Computed values

B diffusion along the Σ5 (001) twist grain boundary in bcc Mo / RPBE (remark: the same calculation in r2SCAN missed its lab check) / segregation energy from the Mo lattice interior, most stable bulk site as reference (negative = stable segregation) -3.17 eV
W diffusion along the coincidence interface of Mo(110) with Ta-terminated WC-type TaN(0001), matched at 15:14 surface cells, rotated by 0.4°, TaN strained by 1.4% and -0.7% / RPBE (remark: the same calculation in r2SCAN missed its lab check; an idealized interface) / segregation energy from the Mo lattice interior, most stable bulk site as reference (negative = stable segregation) -0.01 eV
H diffusion along the coincidence interface of Mo(110) with TiN(001), 12:10 heterointerface supercell, azimuthal angle 26.2°, misfit strain of -1.9% and -4.1% accommodated in TiN / RPBE (remark: the same calculation in r2SCAN missed its lab check; an idealized interface) / segregation energy from the Mo lattice interior, most stable bulk site as reference (negative = stable segregation) -0.89 eV
C diffusion along the coincidence interface of Mo(110) with Si-terminated 3C-SiC(111), 6:5 heterointerface supercell, azimuthal angle 19.5°, misfit strain of 2.3% and 0.2% accommodated in SiC / RPBE (remark: the same calculation in r2SCAN missed its lab check; an idealized interface) / segregation energy from the Mo lattice interior, most stable bulk site as reference (negative = stable segregation) -1.41 eV